bare W(110) surface, reaction SiH3(NiPr2) → SiH2(NiPr2)* + H* (SiH3(NiPr2) = (diisopropylamino)silane) at a full inhibitor layer of aniline (bound by aniline → C6H6N* + ½ H2; 2.7 per nm²), less one molecule per cell,, 1.48 nm² cell, gas at 10 Pa by transition-state theory on r²SCAN+rVV10 (remark: not checked against measurements; with estimated vibrations) => log10 of the prefactor of the reaction from the adsorbed state in s⁻¹ (250 °C) 13.1, log10 of the rate constant of the reaction from the adsorbed state in s⁻¹ (250 °C) 11.3
bare Cu(111) surface, reaction [C4H9S]* + Ru(acac)2(CO)2 → acac* + [C4H9S]Ru(acac)(CO)2 (Ru(acac)2(CO)2 = bis(acetylacetonato)dicarbonylruthenium) at a full inhibitor layer of butanethiol (bound by BuSH → C4H9S* + ½ H2; 6.1 per nm²), 1.48 nm² cell, gas at 10 Pa by transition-state theory on r²SCAN+rVV10 (remark: not checked against measurements; a structure isn't fully relaxed; a surface atom is drawn up, over an unknown barrier; an inhibitor lifts off the surface, over an unknown barrier; from a constrained structure, not a true saddle; with estimated vibrations) => log10 of the prefactor of the reaction from the adsorbed state in s⁻¹ (250 °C) 12.8, log10 of the rate constant of the reaction from the adsorbed state in s⁻¹ (250 °C) -30.3